First-principles data

* amorphous form of InGaZnO₄, Ga atom (bonded to 4 O; 3.65 Å from the defect) at interstitial H (charge -1; as a hydroxyl; nearest metals Ga at 2.5 Å, Zn at 2.7 Å, In at 3.0 Å, In at 3.2 Å and Zn at 3.6 Å): HSE06 on r2SCAN geometries (remark: such values missed their lab check; a learned potential made the glass; metals trap two of the electrons, and in HSE06 such forms are almost never as stable as charge +1; includes a lasting rearrangement of the glass) ⁷¹Ga quadrupole coupling constant (C_Q) -9.8 MHz